With optPBE-vdW, we obtain for Hg2Zn2SSe3 (space group #160) (remark: without LO-TO splitting) a top zone-centre optical mode of 254 1/cm.